| compound | symmetry | system | theory | remark | result | experiment |
|---|---|---|---|---|---|---|
| YWAs₃ | P2₁/m | -1% biaxial strain in the (001) plane | MVS | - | threshold energy for strong absorption (10 per micrometer) 0.691 eV; R(589 nm) 38.97 %; real part of the complex refractive index at 589 nm 2.693; 589 nm extinction coefficient 2.003; real part of the complex refractive index at 193 nm 1.637; 193 nm extinction coefficient 1.613 | - |
| SnGeO₃ | R3̄ | -1% uniaxial strain along [11-20] | r2SCAN+rVV10 | - | volume per atom 14.5 Å³/atom | - |
| CrIr₂ | I4/mmm | on the lattice of CrPt2 | rSCAN | - | electronic density of states near the Fermi level (within about 0.4 eV) 0.900 states/eV per atom; largest atomic spin magnetic moment 2.852 Bohr magnetons | - |
| CrPd₈ | I4/mmm | spins ferromagnetic | DFT (r2SCAN) | - | magnetic moment per atom 0.27 μB per atom | - |
| Cu₂HgSiS₄ | I4̄2m | - | hybrid DFT (HSE06) | - | unit-cell parameter a 5.472 Å; c lattice constant 10.42 Å; ρ 5.150 g/cm3; avg. NN distance r_NN 2.241 Å; d_min(Hg–first shell) 2.566 Å; maximum first-shell bond length around mercury 2.566 Å | Cu2HgSiS4 (orthorhombic, Pmn21): density = 5.2271 g/cm³ (X-ray density) |
| CTe₂ | Pbcn | +2.4% biaxial strain in the (001) plane | PBEsol+D3(BJ) | doubtful: it relaxed to a cell whose proportions differ from the given one's by over 8% | average in-plane stress (tensile positive) 0.586 GPa | - |
| C₂BrNO | P1̄ | on the lattice of C2ClNO | G0W0+BSE | - | binding energy of the lowest zero-momentum exciton 2.618 eV; lowest bright exciton energy 4.454 eV; 589 nm refractive index with excitonic contributions included 1.735 | - |
| GaBi₃Se₂Te₄ | Imm2 | - | DFT (PBEsol) | - | volume per atom 29.0 Å³/atom | - |
| TaVSSe3 | P3m1 | - | r2SCAN+rVV10 | doubtful | volume per atom 20.8 Å³/atom | - |
| ScSiO | R-3m | - | hybrid DFT (HSE06) | - | volume per atom 14.6 Å³/atom | - |
| wurtzstannite Cu₂ZnSiSe₄ | - | - | DFT (r2SCAN) | - | threshold energy for strong absorption (10 per micrometer) 2.566 eV; R(589 nm) 27.21 %; real part of the complex refractive index at 589 nm 3.162; real part of the complex refractive index at 193 nm 2.255; 193 nm extinction coefficient 1.979 | - |
| Mg₃RuPd₂InPb₂ | Amm2 | - | AM05 | doubtful: it includes the strain energy of another functional's geometry | enthalpy of formation -0.23 eV atom⁻¹ | - |
| TiNi2Au | P4/mmm | - | DFT (r2SCAN) | - | electronic density of states near the Fermi level (within about 0.2 eV) 1.297 states/eV per atom; mean Fermi speed 1.831 10⁵ m/s; Voigt–Reuss–Hill shear modulus 64.04 GPa; Young's modulus (Voigt–Reuss–Hill average) 173.2 GPa; elastic stiffness c11 289.3 GPa; elastic stiffness c12 121.9 GPa | - |
| RbAgSiCl6 | P312 | at 2 GPa | hybrid DFT (HSE06) | - | relative volume change -10.69 % | - |
| Ca7As3O2 | I4/mmm | - | MS-PBEl | - | electronic density of states near the Fermi level (within about 0.4 eV) 0.433 states/eV per atom | - |
| TiMn₂Fe₅ | I4/mmm | - | r2SCAN+rVV10 | doubtful | magnetic moment per atom 2.37 μB per atom | - |
| C₃₀H₂₀OS | P1̄ | - | r2SCAN+D3(BJ) | doubtful | harmonic mean of the directional hole effective masses 3.075 m_e | - |
| Zn4ScAlO7 | P63/mmc | - | rigid-ion Morse (force field) | - | volume per atom 11.1 Å³/atom | - |
| TiPdSi2 | P4/mmm | +2% biaxial strain in the (001) plane | DFT (LDA) | - | volume per atom 13.8 Å³/atom | - |
| monoclinic HfO2 | P21/c | -0.75% biaxial strain in the (001) plane | mBJ | - | conduction-band effective mass 1.36 m_e | - |
| FeCo₃Si₂ | C2/m | at 7.5 GPa | hybrid DFT (HSE06) | doubtful | electronic density of states near the Fermi level (within about 0.2 eV) 0.093 states/eV per atom; spin polarisation in the vicinity of the Fermi level 100 %; largest atomic spin magnetic moment 3.307 Bohr magnetons | - |
| Ni₃PdRu₄Bi₈ | P3̄m1 | - | DFT (r2SCAN) | - | ρ 11.92 g/cm3; avg. NN distance r_NN 2.742 Å; unit-cell parameter a 8.261 Å; c lattice constant 5.557 Å; average distance from the Ru site to its 8 nearest neighbors 2.765 Å | - |
| Nb₈Cr | I4/mmm | - | PET-OMat-S (machine-learned potential) | - | enthalpy of formation 0.04 eV atom⁻¹ | - |
| Fe5Co2Ni5 | C2/m | +1.12% shear strain between [010] and [001] | DFT (PBEsol) | - | magnetic moment per atom 1.61 μB per atom | - |